Computed values

[r2SCAN] Cm2Ti2O5S2 (space group I4/mmm): energy above the ground-state hull = 0.0 meV/atom, cohesive energy of the solid = 6.47 eV atom⁻¹, ρ = 7.19 g/cm3, M_tot = 0.00 μB per formula unit, heat of formation with spin-orbit effects included = -3.092 eV atom⁻¹
[r2SCAN+rVV10] Ac2TeSe2 (space group P-3m1): energy above the ground-state hull = 18 meV/atom, cohesive energy of the solid = 5.33 eV atom⁻¹, ρ = 6.92 g/cm3, heat of formation with spin-orbit effects included = -2.203 eV atom⁻¹
[r2SCAN+U] MnGaMoO6 (space group P42nm): energy above the ground-state hull = 39 meV/atom, ρ = 5.76 g/cm3
[r2SCAN+rVV10] KIF (space group I4/mmm): energy above the ground-state hull = 65 meV/atom, cohesive energy of the solid = 3.00 eV atom⁻¹, ρ = 3.80 g/cm3, heat of formation with spin-orbit effects included = -1.911 eV atom⁻¹